Calculated properties

Al5P3As2 (I-4m2) | optB88-vdW | hole effective mass (harmonic mean over directions) 0.341 m_e
cubic ZrO$_{2}$ (Fm-3m), P = 5 GPa | PBE | hole effective mass (harmonic mean over directions) 0.708 m_e
KLaHf$_{2}$O$_{6}$ (Amm2) | PBEsol | hole effective mass (harmonic mean over directions) 1.332 m_e
SnSi3O8 (Cmmm), +1.12% shear strain between [010] and [001] | PBEsol | hole effective mass (harmonic mean over directions) 1.335 m_e | E(ε) − E(0) 0.431 meV atom⁻¹ | shearing stress (τ) 1.375 GPa
alpha-Ga$_{2}$O$_{3}$, +2% axial strain in the [0001] direction | PBEsol | hole effective mass (harmonic mean over directions) 1.296 m_e | E(ε) − E(0) 3.246 meV atom⁻¹ | tension-positive uniaxial stress 5.615 GPa
Sn3Si5 (P-43m), at 2 GPa | r2SCAN | hole effective mass (harmonic mean over directions) 0.175 m_e
In$_{3}$Ga$_{2}$ScN$_{6}$ (P3m1) | PBE | hole effective mass (harmonic mean over directions) 0.283 m_e
YAlZrO$_{5}$ (Amm2), P = 6 GPa | WC | hole effective mass (harmonic mean over directions) 1.918 m_e